Simulation summary

Task: estimate the PET-OMAD-S (machine-learned potential) result for CuAl3 (Cmmm) (remark: without LO-TO splitting).
Answer: highest optical phonon frequency at Γ 392 cm^-1

Q: What does DFT-LDA give for Sn3Se2Te (P-3m1) (remark: without LO-TO splitting)?
A: The highest optical phonon frequency at Γ is 155 cm^-1.

Q: What does PET-OMAD-S (machine-learned potential) give for NaMgAs (P4/nmm) (remark: without LO-TO splitting)?
A: The highest optical phonon frequency at Γ is 309 cm^-1.

Task: estimate the PET-OMAD-S (machine-learned potential) result for PdAuSnSb (P3m1) (remark: without LO-TO splitting).
Answer: highest optical phonon frequency at Γ 188 cm^-1